{"formula": "P63mc ZnS(10-10) [4H polytype] on C2221 Y3TaO7(110)", "xc": "r²SCAN+rVV10 with HSE06 band edges", "valence offset (film less substrate) [eV]": 1.39, "conduction offset (film less substrate) [eV]": -0.237}
{"formula": "Pna21 MgGeN2(100) on P42/mcm AgTaF6(102)", "xc": "r²SCAN+rVV10 with HSE06 band edges", "valence offset (film less substrate) [eV]": 0.358, "conduction offset (film less substrate) [eV]": -0.675}
{"formula": "F-43m CuI(110) on F-43m SiC(110)", "xc": "r²SCAN+rVV10 with HSE06 band edges", "valence offset (film less substrate) [eV]": 0.534, "conduction offset (film less substrate) [eV]": 0.866}
{"formula": "orthorhombic Si₂N₂O (110) covered by cubic ZnS (110)", "xc": "r²SCAN+rVV10 with HSE06 band edges", "valence offset (film less substrate) [eV]": 0.264, "conduction offset (film less substrate) [eV]": -2.98}